We ran DFT-PBEsol on BaPt5 (space group P6/mmm) and found that its heat of formation is -0.47 eV atom⁻¹.

We ran r2SCAN+SOC on CaLaN4 (space group C2) (on the lattice of SrLaN4) and found that its DOS within ~0.2 eV of E_F is 0.505 states/eV per atom.

We ran DFT-r2SCAN on PbSbO2Br (space group P21/m) and found that its atomic volume is 22.9 Å3/atom.

When LaCuSb (space group P63/mmc) is calculated with r2SCAN+rVV10, the atomic volume is 24.5 Å3/atom.

We ran PET-OMAD-S (machine-learned potential) on Al3N2P (space group P3m1) and found that its bulk modulus B_0 is 135 GPa.

We ran DFT-HSE06 on SrPdSb (space group P-6m2) (+1% uniaxial strain along [1-100]) and found that its DOS within ~0.2 eV of E_F is 0.454 states/eV per atom, its avg. Fermi velocity v_F is 6.516 10⁵ m/s, its total energy per atom referenced to zero strain is 0.240 meV/atom and its σ_uniaxial (tensile > 0) is 0.283 GPa.

When CaRhSi (space group P4/nmm) is calculated with r2SCAN+SOC, the DOS within ~0.2 eV of E_F is 0.440 states/eV per atom.

When φ-AgIn2 (space group I4/mcm) (-3% biaxial strain in the (001) plane) is calculated with DFT-r2SCAN (remark: doubtful: the k-mesh, or the interpolation on it, may be too coarse), the length of lattice vector a is 6.647 Å, the unit-cell parameter c is 5.929 Å, the shortest Ag–neighbor distance in the first coordination shell is 2.910 Å, the distance from silver to the furthest atom in its first coordination sphere is 2.964 Å and the lattice strain Δd/d_0 of the (001) planes is 3.373 %. In experiments on unstrained AgIn2 (CuAl2 type, I4/mcm), a = 6.883, c = 5.615 Å.

We ran N12 on HgPbS2 (space group P-4m2) (under 2 GPa) (remark: without LO-TO splitting) and found that its highest optical phonon frequency at Γ is 268 cm^-1.

When VAl (space group R-3m) is calculated with DFT (LDA), the DOS within ~0.2 eV of E_F is 1.010 states/eV per atom and the avg. Fermi velocity v_F is 3.074 10⁵ m/s.

We ran DFT-PBEsol on TbSF (space group P4/nmm) and found that its DOS within ~0.2 eV of E_F is 2.360 states/eV per atom, its near-E_F spin polarization is -100 % and its largest atomic spin magnetic moment is 5.795 Bohr magnetons.

We ran DFT-HSE06 on Cd4Se2STe (space group Pm) and found that its atomic volume is 29.6 Å3/atom.